First-principles data

HSE06 predicts that Fe on In's site with added H near the interface of amorphous Al2O3 on bixbyite In2O3(001) (3.7 Å into the bixbyite In2O3 from interface 1) (remark: one site in one model; this method missed its lab check) has an isotropic HFCC (57Fe) of the atom with the largest spin population, charge state +1 of -24.5 MHz.